Computed values

| Formula | Symmetry | Functional | Result |
|---|---|---|---|
| Cu2NpBr6 (copper neptunium bromide) | No. 14 | r2SCAN+U+rVV10 | volume 29 Å³ per atom |
| yttrium oxide bromide | No. 129 | r2SCAN+rVV10 | electron mass (in the ab plane) 0.54 m_e; electron mass (along c) 1.3 m_e |
| Tl2HfI2Br4 | No. 12 | r2SCAN+rVV10 | volume 34 Å³ per atom |
| Mg6In5 | Cmmm | r2SCAN meta-GGA | mean Bader charge (Mg) 1.37 e; mean Bader charge (In) -1.64 e |
| Na2HAt | No. 129 | HSE06 hybrid DFT | theoretical band gap 4.0 eV |
| Ti-Rh-Al compound Ti2Rh5Al | No. 55 | r2SCAN meta-GGA | states at the Fermi level 0.54 per eV per atom |
| Ba2Pd6InP (barium palladium indium phosphide) | No. 166 | r2SCAN meta-GGA | nearest neighbours (Pd–P) 2.34 Å; nearest neighbours (Pd–In) 2.67 Å; nearest neighbours (Ba–Pd) 3.38 Å |
| BaMn(SO4)2 | No. 12 | HSE06 hybrid DFT | theoretical least direct gap 6.06 eV |
| Ca2Pt4Ge3 (calcium platinum germanide) | No. 64 | r2SCAN meta-GGA | formation energy -0.8 eV per atom |
| caesium tetrabromocadmate | No. 14 | r2SCAN+rVV10 | hole mass (at 2° from a) 0.94 m_e; hole mass (along b) 16 m_e; hole mass (at 2° from the normal to the ab plane) 25 m_e |
| PbEu2SnTe4 (lead europium tin telluride) | No. 123 | r2SCAN+rVV10 | volume 34 Å³ per atom |
| Ba2ZnSe3 | Pnma | r2SCAN+rVV10 | electrons per atom (filled shells, Ba 5p) 6.0; band centre from the valence band top (filled shells, Ba 5p) -12.22 eV; electrons per atom (filled shells, Zn 3d) 10; band centre from the valence band top (filled shells, Zn 3d) -6.31 eV; electrons per atom (filled shells, Se 4p) 5.4; band centre from the valence band top (filled shells, Se 4p) -1.47 eV |